Computed values

B₂NAs (R3m); GFN1-xTB (tight binding) (remark: doubtful: so small a gap may close between the k-points); computed band gap 0.07 eV